DFT (PBE) run on TiVSi4 (F222), (110) surface, 8.1 Å film finished: density of electronic states g(E) within roughly 0.2 eV on either side of the Fermi level = 0.641 states/eV per atom
DFT (PBE) run on Bi4TeS5, two-dimensional crystal finished: harmonic mean of the directional hole effective masses = 1.066 m₀, ΔE_mix vs. isostructural 2D Bi2Te3 and 2D Bi2S3 = 47.92 meV per atom
DFT (PBEsol) run on NiCuAl (I4mm), (100) surface, 5.8 Å film finished: work function Φ = 4.40 eV
DFT-LDA run on (001)-oriented rock-salt zirconium(III) nitride surface, 13.7 Å film (remark: doubtful: it includes the strain energy of another functional's geometry) finished: specific surface energy = 1.85 J/m2
DFT (PBEsol) run on magnesium germanium nitride (MgGeN2) (R-3m, No. 166), (10-10) face, 5.1 Å film finished: work function Φ = 3.61 eV
MACE-MPA-0 (machine-learned potential) run on ZnIn2GeO6 (R-3, No. 148), neutral antisite In on the Ge sublattice (In_Ge), 40-atom cell, from the pure elements finished: ΔE_f = 1.76 eV
WC run on germanium monoarsenide (GeAs) (I4mm, No. 107) (remark: doubtful: it includes the strain energy of another functional's geometry) finished: formation energy per atom = 0.02 eV atom⁻¹
DFT (PBE) run on (11-20)-oriented Al2PSb surface (R3m, No. 160), 10.3 Å film finished: CBM depth below vacuum = 4.39 eV
HSE06@PBE run on (0001)-oriented alpha-gallium sesquioxide surface, 13.5 Å film finished: ionization energy = 8.23 eV
r2SCAN+rVV10 run on hexagonal graphite (carbon), two-dimensional crystal, 1 layer finished: lowest Γ-point phonon frequency excluding acoustic modes (imaginary reported as negative) = 885.9 cm-1
DFT (PBEsol) run on (110)-oriented SrHf5 surface (P2/m, No. 10), 11.1 Å film finished: density of electronic states g(E) within roughly 0.2 eV on either side of the Fermi level = 1.294 states/eV per atom
HSE06@PBE run on Al4TeSeS2, neutral Se vacancy (V_Se) in a sheet, 32-atom cell (remark: doubtful) finished: CBM depth below vacuum = 3.79 eV
DFT (r2SCAN) run on CoPdNi4Si12 (Cmmm, No. 65) finished: formation energy per atom = -0.34 eV atom⁻¹
GFN1-xTB (tight binding) run on NbWSe4 (P-6m2, No. 187), W-site vanadium, 1 in 4 (remark: doubtful: the cells may differ in a second way, such as a distortion that only some of them made, so their differences needn't come from the stated change) finished: density of electronic states g(E) within roughly 0.4 eV on either side of the Fermi level = 0.740 states/eV per atom
DFT (PBEsol) run on (10-10)-oriented omega-phase titanium surface, 14.5 Å film finished: work function Φ = 3.54 eV [lab value: Ti (P63/mmc): work function = 4.3 eV (approximate value)]
DFT-LDA run on TiCu2 (Cmcm, No. 63) finished: volume = 12.5 Å3/atom